DFT results

tetragonal (P42/nmc) Hf0.5Zr0.5O2, clamped to the polar phase's (101) plane at 0% biaxial strain, in its own lowest orientation, one quasi-random Hf16Zr16O64 cell / r²SCAN+rVV10 / σ_∥ (mean in-plane stress, tensile positive): -0.8 GPa